Computed values

| Compound | Symmetry | Case | Functional | Remark | Result | measured |
|---|---|---|---|---|---|---|
| CsCl-type BeNi | - | +1.6% isotropic strain within the (001) plane | DFT (PBEsol) | - | V/N 8.7 Å3/atom | - |
| SnGe<sub>3</sub> | P-6m2 | - | GFN1-xTB (tight binding) | without LO-TO splitting | ω<sub>max</sub>(Γ) 250 cm⁻¹ | - |
| LuGaO<sub>3</sub> | C2/m | - | r2SCAN meta-GGA | - | harmonic mean of the directional hole effective masses 1.288 m_0 | - |
| NiMoSi | P-62m | at a pressure of 3 GPa | BLYP | - | electronic DOS in a window of about ±0.2 eV centered on the Fermi energy 1.015 states/eV per atom | - |
| CsCl-type AlCo | - | - | DFT (PBEsol) | - | density 6.360 g/cc; average nearest-neighbor distance 2.442 Å; lattice constant a 2.820 Å; average Al-site bond length (8 nearest neighbors) 2.442 Å | density 6.04 g/cm³ (cubic, theoretical density), a = 2.86 Å (CsCl type) |
| YAlN<sub>2</sub> | P-4m2 | ordering with Pm symmetry, 67% of pairs unlike | DFT (PBE) | - | total energy with respect to the R3m-ordered phase -39.79 meV atom⁻¹ | - |
| Sr<sub>2</sub>YInSe<sub>5</sub> | Cmc2<sub>1</sub> | - | DFT (PBEsol) | - | conduction-band effective mass 0.20 m_0 | - |
| trigonal tellurium | - | -2% isotropic strain within the (0001) plane | DFT (PBE) | - | softest optical mode frequency at q = 0 (negative if unstable) 80.14 cm⁻¹ | - |
| Pb<sub>3</sub>S<sub>2</sub>Se | P-3m1 | - | DFT (PBEsol) | - | ΔE<sub>f</sub> -0.55 eV/atom | - |
| BiNbTe4 | P-6m2 | - | DFT-LDA | - | electronic DOS in a window of about ±0.2 eV centered on the Fermi energy 0.880 states/eV per atom | - |
| LaLi<sub>2</sub>In | Fm-3m | at a pressure of 2 GPa | DFT (PBEsol) | without LO-TO splitting | ω<sub>max</sub>(Γ) 332 cm⁻¹ | - |
| Mn<sub>2</sub>Co | Fmmm | - | DFT (PBEsol) | - | magnetization M 1.21 μB/atom | - |